Computed values

crystal & symmetry & system & functional & remark & result & lab value \\
\hline
tricopper silicide & - & (0001)-oriented film, film thickness ~8 Å & HSE06 & doubtful: the k-mesh, or the interpolation on it, may be too coarse & work function 4.74 eV & - \\
(0001)-oriented O1 Sc6 Sn2 surface & P-3m1 & slab thickness = 20.4 Å & HISS & - & work function 3.98 eV & - \\
Ti2GaC MAX phase & P63/mmc & Li substituting for Ga, 1 in 8 & r2SCAN+SOC & - & substitution energy 2.01 eV & - \\
(11-20)-oriented Mo1 Ta2 Ti6 surface & P-3 & slab thickness = 15.7 Å & rev-vdW-DF2 & - & density of states within about 0.2 eV of the Fermi level 1.247 states/eV per atom & - \\
(110)-oriented Hf1 Mo4 Ta5 surface & P4/mmm & slab thickness = 9.1 Å & HSE06 & - & calculated band gap 0.00 eV & - \\
P2 Pb1 Se6 Sn2 & P-3 & - & PBE0 & doubtful: it includes the strain energy of another functional's geometry & energy of mixing from Sn3P2Se6 and Pb3P2Se6 in the P-3 structure 2.377 meV/atom & - \\
Cd5 Se2 Te6 Zn3 & R3m & - & r²SCAN & - & lattice constant a 4.433 Å; lattice constant c 87.82 Å & - \\
BiNbO4 & C2/c & (010) surface, 16.8 Å film & PBEsol & - & electron affinity 4.86 eV & - \\
Fe3Co2Ni2 & R3m & - & PET-OMat-S (machine-learned potential) & - & lowest optical phonon at the zone centre (negative if imaginary) 19.81 cm⁻¹ & - \\
Ba8Au5Ag & I-4 & neutral Ag-on-Au antisite (site 1 of 2), 28-atom cell & PBEsol & - & density of states within about 0.4 eV of the Fermi level 0.792 states/eV per atom & - \\
Hf1 Ni2 Si2 & I4/mmm & molybdenum at the nickel position, 1 out of 10 & EV93 & - & density of states within about 0.4 eV of the Fermi level 0.549 states/eV per atom & - \\
Mo4 Ta3 & R-3m & - & PBEsol & - & density of states within about 0.2 eV of the Fermi level 0.472 states/eV per atom; shear modulus (Hill average) 107.4 GPa; Young's modulus (Hill average) 282.0 GPa; elastic constant C11 391.2 GPa; elastic constant C12 175.9 GPa; elastic constant C13 194.7 GPa & - \\
Co8 Cr1 & I4/mmm & - & mBEEF & - & density of states within about 0.4 eV of the Fermi level 0.865 states/eV per atom; spin polarisation near the Fermi level -6.46 %; largest spin moment on one atom 2.583 μB & - \\
chromium diarsenide & C2/m & - & PBEsol & - & density of states within about 0.2 eV of the Fermi level 0.454 states/eV per atom & - \\
W7Ni6 & R-3m & - & HSE06 & - & density of states within about 0.4 eV of the Fermi level 0.672 states/eV per atom & - \\
(100)-oriented tungsten diphosphide surface & Cmc2$_{1}$ & slab thickness = 9.5 Å & r²SCAN & - & surface energy 2.56 J/m2 & - \\
Nb1 Pd2 Pt4 & - & (110)-oriented film, approximately 11 Å thick, indexed in the unit cell of the ordered structure & rVV10 & - & density of states within about 0.2 eV of the Fermi level 0.732 states/eV per atom & - \\
(001)-oriented Al2 Ge2 O7 surface & C2/c & slab thickness = 9.1 Å & PBEsol & - & calculated smallest direct gap 3.298 eV & - \\
Cs5AuBr4 & I4/mmm & - & MACE-MPA-0 (machine-learned potential) & - & energy of formation -1.61 eV/atom & - \\
(101)-oriented scheelite-type LiBiF$_{4}$ surface & - & slab thickness = 9.6 Å & r2SCAN+D4 & - & surface energy 0.67 J/m2 & - \\
Co5 Ir7 & Cmmm & - & HSE06 & doubtful: the cell isn't fully relaxed & density of states within about 0.4 eV of the Fermi level 0.609 states/eV per atom; spin polarisation near the Fermi level 8.21 %; largest spin moment on one atom 2.291 μB & - \\
Ba2 O6 Re1 Sr1 & I4/m & - & r²SCAN & doubtful: the cell and its end members may not have kept one structure & energy of mixing from Ba3ReO6 and Sr3ReO6 in the I4/m structure -79.05 meV/atom & - \\
C6 Mn23 & Fm-3m & boron at the carbon position, 1 out of 6 & r²SCAN & doubtful & density of states within about 0.4 eV of the Fermi level 0.691 states/eV per atom; spin polarisation near the Fermi level 4.79 %; net spin moment of the cell 32.08 μB; largest spin moment on one atom 3.663 μB & - \\
kesterite CZGeS & - & scandium at the zinc position, 1 out of 5 & PBEsol & doubtful: the moment doesn't fit the electron count, so bands are partly filled on this k-mesh & net spin moment of the cell 0.630 μB; largest spin moment on one atom 0.136 μB & - \\
(10-10)-oriented Pd1 Pt2 Zn3 Zr3 surface & P-62m & slab thickness = 12.4 Å & SOGGA & - & work function 4.03 eV & - \\
F1 H3 Mg8 N4 & R-3m & - & WC & doubtful: it includes the strain energy of another functional's geometry & energy of mixing from Mg2NF and Mg2NH in the Fd-3m structure 3.852 meV/atom & - \\
Co2 Ni2 Pt1 & - & (10-11)-oriented film, approximately 9 Å thick, indexed in the unit cell of the ordered structure & HSE06 & - & calculated band gap 0.00 eV & - \\
C1 Fe2 Si2 Tb2 & C2/m & - & PBEsol+DMFT & 4f levels left out & calculated band gap 0.00 eV & - \\
Ge5 N1 Si2 Sn4 & Cm & two solute atoms near each other & r²SCAN & - & density of states within about 0.4 eV of the Fermi level 0.137 states/eV per atom & - \\
indium gallium zinc oxide & R3m & rhenium at the indium position, 1 out of 4 & DD-r2SCANH & doubtful: the moment doesn't fit the electron count, so bands are partly filled on this k-mesh & calculated widest gap near the Fermi level 1.257 eV; calculated gap between filled and empty levels 0.000 eV; net spin moment of the cell 2.5 μB; largest spin moment on one atom 2.399 μB & undoped InGaZnO4 (R-3m): band gap 3.5 eV (single crystal) \\
Ag1 Au3 Pd4 V4 & C2 & - & r²SCAN & doubtful: it includes the strain energy of another functional's geometry & energy of mixing from VPdAu and VPdAg in the C2/c structure -1.338 meV/atom & - \\
CePd2Si2 & I4/mmm & (100) surface, 4.1 Å film & PBEsol+SOC & - & surface energy 1.68 J/m2 & - \\